Computed values

Formula; Symmetry; System; Method; IP [eV]
yttrium chloride (YCl3); C2/m; two-dimensional crystal, 2L; PBE+D3(BJ); 8.3
(10-10) w-InN surface; -; 6.1 Å thick film; r2SCAN meta-GGA; 5.3
(001) Si surface; C2/m; hydrogen-terminated film, 11.0 Å thick; HSE06@PBE; 5.4
(11-20) Al2PSb surface; R3m; 4.1 Å thick film; WC; 5.7